Q: What does HSE06 + spin-orbit coupling give for p-type carriers in CuInSeS (space group #24)?
A: The Seebeck coefficient at 900 K (doping 1e+18 per cm³) is 672 μV/K, the Seebeck coefficient at 900 K (doping 1e+19 per cm³) is 530 μV/K, the Seebeck coefficient at 900 K (doping 1e+20 per cm³) is 335 μV/K and the Seebeck coefficient at 900 K (doping 1e+21 per cm³) is 156 μV/K.